Calculated properties

r²SCAN+rVV10 predicts that HgGa$_2$TeS$_3$ in P1, No. 1 has an occupied Te 5s band center relative to the valence band maximum of -10.43 eV, a 5p-projected electron count per Te site in the occupied bands of 4.3, an occupied Te 5p band center relative to the valence band maximum of -1.93 eV, a 3p-projected electron count per S site in the occupied bands of 4.7 and an occupied S 3p band center relative to the valence band maximum of -2.65 eV. r²SCAN+rVV10 gives Cs$_2$CeYSe$_4$ in P$\bar{3}$m1, No. 164 a conduction-band effective mass parallel to the ab plane of 0.83 m₀ and an electron effective mass along c of 0.74 m₀. r²SCAN+rVV10 predicts that Cs$_3$ICl$_6$ in Pbam, No. 55 has an average Bader volume of Cs of 37.6 Å³, an average Bader volume of I of 29.9 Å³ and an average Bader volume of Cl of 33.8 Å³. r²SCAN predicts that CaMg$_4$Zn$_2$ in R$\bar{3}$m, No. 166 has an Im ε$_{inter}$ at ħω = 0.5 eV of 77, an Im ε$_{inter}$ at ħω = 0.75 eV of 49, an Im ε$_{inter}$ at ħω = 1 eV of 37, an Im ε$_{inter}$ at ħω = 1.25 eV of 25, an Im ε$_{inter}$ at ħω = 1.5 eV of 32 and an Im ε$_{inter}$ at ħω = 2 eV of 15. HSE predicts that CaBeNbN$_3$ in P2$_1$/m, No. 11 has a calculated electronic band gap of 1.7 eV. r²SCAN gives Cu$_5$Au$_6$Sb in P2/m, No. 10 an electric field gradient V$_{zz}$ at Sb of -6.04 ×10²¹ V/m², an asymmetry parameter of the electric field gradient at Sb of 0.73, a Sb quadrupolar coupling magnitude of 79.3 MHz and a highest nuclear quadrupole resonance frequency of antimony of 21.9 MHz. r²SCAN shifted to the HSE06 gap predicts that Ca2Hf7O16 in R-3 has a direct absorption edge (α = 1 μm⁻¹) of 6.20 eV, a calculated optical absorption onset relative to E$_g$ of 0.23 eV, a direct absorption edge (α = 10 μm⁻¹) of 6.57 eV, an absorption coefficient at 589 nm from direct transitions of 0.00 per μm and an ideal solar cell efficiency for a 0.5 μm thick absorber with direct absorption only of 0.0 %. r²SCAN gives Mg$_2$IrAl$_3$ in R$\bar{3}$m, No. 166 an average Bader volume of Mg of 6.2 Å³, an average Bader volume of Ir of 45.1 Å³ and an average Bader volume of Al of 14.0 Å³. r²SCAN gives ScZn$_2$ in P$\bar{6}$2m, No. 189 an electric field gradient V$_{zz}$ at Sc of 1.45 ×10²¹ V/m², an asymmetry parameter of the electric field gradient at Sc of 0.84, a Sc quadrupolar coupling magnitude of 7.74 MHz and a highest nuclear quadrupole resonance frequency of scandium of 1.53 MHz. r²SCAN predicts that Ni$_8$Pt$_6$Zn in P$\bar{1}$, No. 2 has an average partial charge on nickel by Bader partitioning of 0.30 e, an average partial charge on platinum by Bader partitioning of -0.50 e and an average partial charge on zinc by Bader partitioning of 0.61 e. r²SCAN gives Nb$_2$PtAu in I4/mmm, No. 139 a V/N of 17 Å3/atom. r²SCAN gives CuAu$_2$Zn in I$\bar{4}$m2, No. 119 a minimum gold–zinc bond distance d$_{min}$ of 2.71 Å and a minimum copper–gold bond distance d$_{min}$ of 2.71 Å. HSE gives SnV4Se8 in C2/m a calculated electronic band gap of 0.0 eV. r²SCAN+rVV10 gives CsSbH$_2$Cl$_8$ in P$\bar{1}$, No. 2 a C44 of 9.6 GPa, a C55 of 5.9 GPa, a C66 of 6.0 GPa, a C14 of 1.5 GPa, a C15 of 1.7 GPa and a C16 of 0.7 GPa. HSE gives KRh$_2$O$_4$ in Pm, No. 6 a calculated electronic band gap of 0.0 eV. r²SCAN predicts that Mo12CoSi3 in Pmmm has an orbital-resolved DOS at E$_F$ for Mo 4d (eV⁻¹ per Mo atom) of 0.48, an orbital-resolved DOS at E$_F$ for Co 3d (eV⁻¹ per Co atom) of 1.53 and an orbital-resolved DOS at E$_F$ for Si 3p (eV⁻¹ per Si atom) of 0.13.